Computed values

| formula | space group | case | theory | remark | result |
|---|---|---|---|---|---|
| delta-gallium selenide | P63mc | under biaxial strain of +2.4% in the (0001) plane, other dimensions fixed | CHGNet 0.3.0+D3(BJ) (machine-learned potential) | - | energy relative to the unstrained cell 8.545 meV/atom; mean in-plane stress, positive in tension 1.995 GPa |
| Cd5Ga3 | Pmmm | +3% biaxial strain in the (010) plane | PET-MAD-S 1.6 (machine-learned potential) | - | energy relative to the unstrained cell 6.111 meV/atom; mean in-plane stress, positive in tension 1.420 GPa |
| SnSi2CGe2 | P3m1 | +2% biaxial strain in the (0001) plane | DFT-PBEsol | - | energy relative to the unstrained cell 9.886 meV/atom; mean in-plane stress, positive in tension 3.947 GPa |
| B4 magnesium sulfide | - | (0001)-plane biaxial strain: -0.8% | PET-OMat-S (machine-learned potential) | - | energy relative to the unstrained cell 0.734 meV/atom; mean in-plane stress, positive in tension -0.668 GPa |
| Ti12In2TlSn | P-6m2 | +0.75% strain applied along the [0001] axis | r2SCAN+SOC | doubtful: it includes the strain energy of another functional's geometry | energy relative to the unstrained cell -0.633 meV/atom |
| WMoSi4 | P2 | -2.4% biaxial strain in the (001) plane | DFT-PBEsol | - | energy relative to the unstrained cell 26.72 meV/atom; mean in-plane stress, positive in tension -13.78 GPa |
| GeSc2Se4 | - | 2D form, +0.75% in-plane biaxial strain | rev-vdW-DF2 | - | energy relative to the unstrained cell 0.812 meV/atom; mean in-plane stress, positive in tension 1.040 N/m |
| ZrNiSi2 | Pmn21 | (001)-plane biaxial strain: +0.5% | MACE-MPA-0 (machine-learned potential) | - | energy relative to the unstrained cell 0.565 meV/atom; mean in-plane stress, positive in tension 1.280 GPa |
| GeSiO4 | Cmmm | +1% biaxial strain in the (001) plane | rigid-ion Morse (force field) | - | energy relative to the unstrained cell 2.518 meV/atom; mean in-plane stress, positive in tension 4.418 GPa |
| Co2Pd | P-3m1 | -3% biaxial strain in the (0001) plane | MEAM (force field) | - | energy relative to the unstrained cell 27.91 meV/atom; mean in-plane stress, positive in tension -12.92 GPa |
| W2MoO9 | Cmmm | (001)-plane biaxial strain: +1% | MACE-MPA-0 (machine-learned potential) | - | energy relative to the unstrained cell 3.917 meV/atom; mean in-plane stress, positive in tension 3.938 GPa |
| In3NPAs | P3m1 | under biaxial strain of +4.5% in the (0001) plane, other dimensions fixed | PET-OMAD-S (machine-learned potential) | - | energy relative to the unstrained cell 40.83 meV/atom; mean in-plane stress, positive in tension 5.808 GPa |
| InGaN2 | Pmc21 | -0.75% strain applied along the [010] axis | DFT-PBEsol | - | energy relative to the unstrained cell 0.513 meV/atom; uniaxial stress, positive in tension -1.578 GPa |
| rutile titanium dioxide | - | +3% strain applied along the [110] axis | GFN1-xTB (tight binding) | - | energy relative to the unstrained cell 5.721 meV/atom; uniaxial stress, positive in tension 6.397 GPa |
| Mo6PtAl | Pm-3 | +3% strain applied along the [110] axis | PET-OMat-S (machine-learned potential) | - | energy relative to the unstrained cell 8.848 meV/atom; uniaxial stress, positive in tension 6.153 GPa |
| Li6PBi | P-6m2 | +1.5% biaxial strain in the (0001) plane | DFT-PBEsol | - | energy relative to the unstrained cell 2.334 meV/atom; mean in-plane stress, positive in tension 1.363 GPa |
| Sc4AlN5 | Immm | +4.5% biaxial strain in the (001) plane | WC | - | energy relative to the unstrained cell 62.41 meV/atom; mean in-plane stress, positive in tension 19.32 GPa |
| MgAgAs-type hafnium nickel tin | - | -3% strain applied along the [111] axis | optB88-vdW | - | energy relative to the unstrained cell 9.501 meV/atom; uniaxial stress, positive in tension -5.405 GPa |
| Nb5O12 | C2 | -0.8% biaxial strain in the (100) plane | MACE-MPA-0 (machine-learned potential) | doubtful: it relaxed to a cell whose proportions differ from the given one's by over 8% | energy relative to the unstrained cell 0.478 meV/atom; mean in-plane stress, positive in tension -0.576 GPa |
| EuGe2-type calcium disilicide | P-3m1 | (11-20)-plane biaxial strain: -2.25% | DFT (LDA) | doubtful | energy relative to the unstrained cell 8.365 meV/atom |
| tungsten diphosphide | C2/m | (100)-plane biaxial strain: +1% | PET-OMat-S (machine-learned potential) | - | energy relative to the unstrained cell 3.173 meV/atom; mean in-plane stress, positive in tension 3.322 GPa |
| Co3NiSi8 | R-3m | (0001)-plane biaxial strain: +1% | MACE-MPA-0 (machine-learned potential) | - | energy relative to the unstrained cell 2.899 meV/atom; mean in-plane stress, positive in tension 3.508 GPa |
| LaYAl2O6 | I-42m | -1% strain applied along the [001] axis | SevenNet-l3i5 (machine-learned potential) | - | energy relative to the unstrained cell 0.840 meV/atom; uniaxial stress, positive in tension -2.499 GPa |
| 27R-silicon carbide | R3m | +3% strain applied along the [0001] axis | MACE-MPA-0 (machine-learned potential) | - | energy relative to the unstrained cell 14.89 meV/atom; uniaxial stress, positive in tension 14.73 GPa |